First-principles data

(100) Cd₃S₂Se surface (space group Imm2), 8.4-Å-thick slab; PBEsol; surface energy 0.39 J/m²
Ru4CoNiAl6 (space group Cmmm), (010) surface, 6.2 Å film; PBEsol; surface energy 2.46 J/m²
(010) ordered Hf₀.₅Ti₀.₅Si surface (space group Pmc2₁), 5.1-Å-thick slab; MACE-MPA-0 (machine-learned potential); surface energy 2.16 J/m²
(001) TiGe₂O₆ surface (space group C2), 11.7-Å-thick slab; LDA+U (remark: doubtful: it includes the strain energy of another functional's geometry); surface energy 0.39 J/m²
(100) GeSc₂SeTe₃ surface (space group Imm2), 11.4-Å-thick slab; PBEsol; surface energy 0.25 J/m²
(001) GaMo₄S₈ surface (space group F4̄3m), 9.8-Å-thick slab; CHGNet 0.3.0 (machine-learned potential); surface energy 0.25 J/m²
(010) ordered Mg₀.₂₅Cd₀.₇₅O surface (space group Amm2), 13.0-Å-thick slab; PET-MAD-S 1.6+D3(BJ) (machine-learned potential); surface energy 1.04 J/m²
SnSiO4 (space group Cmmm), (010) surface, 13.0 Å film; MACE-MPA-0+D3(BJ) (machine-learned potential); surface energy 1.47 J/m²
(110) TaTiSi₄ surface (space group F222), 6.3-Å-thick slab; PBE; surface energy 2.42 J/m²
(110) Zn₂AuV surface (space group P4/mmm), 5.8-Å-thick slab; PBEsol; surface energy 1.52 J/m²
(110) NbTiCN surface (space group P4/mmm), 8.7-Å-thick slab; PBE (remark: doubtful: it includes the strain energy of another functional's geometry); surface energy 1.39 J/m²
(001) Au₂Nb₃ surface (space group I4/mmm), 22.7-Å-thick slab; PET-MAD-S 1.6 (machine-learned potential); surface energy 1.47 J/m²
(112̄0) OsMo surface (space group P6̄m2), 6.9-Å-thick slab; PBEsol; surface energy 3.29 J/m²
galena (PbS) (space group Fm-3m), (110) surface, 12.7 Å film; PBE; surface energy 0.28 J/m²
(010) SnAlY₂Si₂ surface (space group C2/m), 8.3-Å-thick slab; PET-OMat-S (machine-learned potential); surface energy 0.93 J/m²
(0001) CrSi₂ surface (space group P6₄22), 12.7-Å-thick slab; SevenNet-0 (machine-learned potential); surface energy 1.51 J/m²
(100) chalcostibite CuSbS₂ surface (space group Pnma), 9.2-Å-thick slab; PW91; surface energy 0.39 J/m²
(101̄0) ZrN surface (space group P6₃/mmc), 5.5-Å-thick slab; WC (remark: doubtful: it includes the strain energy of another functional's geometry); surface energy 2.40 J/m²
(110) SnKCsCl₆ surface (space group F4̄3m), 14.9-Å-thick slab; LDA (remark: doubtful: it includes the strain energy of another functional's geometry); surface energy 0.11 J/m²
monoclinic CuF2 (space group P21/c), (001) surface, 11.7 Å film; r2SCAN (remark: doubtful: it includes the strain energy of another functional's geometry); surface energy 0.79 J/m²
HfZrS4 (space group P21/m), (010) surface, 5.6 Å film; PBEsol; surface energy 1.09 J/m²
(0001) dhcp Pd surface, 15.8-Å-thick slab; PBE; surface energy 1.33 J/m² [experiment: Pd (fcc, Fm-3m): mean surface energy = 2.1 J/m²]
(112̄0) Li₂RbH₃ surface (space group P3̄m1), 5.0-Å-thick slab; PBE (remark: doubtful: the cells may differ in a second way, such as a distortion that only some of them made, so their differences needn't come from the stated change); surface energy -0.03 J/m²
(100) WHfO₄ surface (space group Pmn2₁), 7.6-Å-thick slab; LDA (remark: doubtful: it includes the strain energy of another functional's geometry); surface energy 1.84 J/m²